Calculated properties

Crystal; Space group; Functional; Result
Na₂CrCl₄; P2₁/c; r2SCAN+U; "density 2.52 g/cm³; energy above competing phases 4 meV/atom"
Fr₂KYCl₆; Fm3̄m; hybrid DFT (HSE06); "computed least direct gap 6.22 eV; density 3.60 g/cm³; energy above competing phases -18 meV/atom"
Ba₃Ni₂F₁₀; Amm2; DFT (r2SCAN); magnetic moment 0.00 μB/atom
zvyagintsevite (Pd₃Pb); -; DFT (r2SCAN); "shear modulus 50 GPa; Young's modulus 134 GPa"
RbTl2SbF6; Fm-3m; r2SCAN+rVV10; computed band gap 2.13 eV
HfSe₂S₃; Cmcm; hybrid DFT (HSE06); computed band gap 0.18 eV
LiCaBi; Pnma; r2SCANh; "computed least direct gap 1.33 eV; density 5.46 g/cm³"
GdWB₄; P6/mmm; DFT (r2SCAN); "largest atomic moment 6.95 μB; magnetisation 1.30 T; size of the spin polarisation at Fermi level 23 %; lead of parallel spins over the best other order 7 meV per magnetic atom"